crystal, symmetry, functional, volume [Å³/atom]
CaAuInGa, "Cmc21, orthorhombic", PET-OMat-S (machine-learned potential), 22.4